Computed values

r²SCAN gives RbYO2 [R-3m] an average on-site force constant of Rb of 53 N/m, an average on-site force constant of Y of 225 N/m and an average on-site force constant of O of 123 N/m.

r2SCAN+U gives FeNbO4 [C2/m] an average on-site force constant of Fe of 245 N/m, an average on-site force constant of Nb of 554 N/m and an average on-site force constant of O of 223 N/m.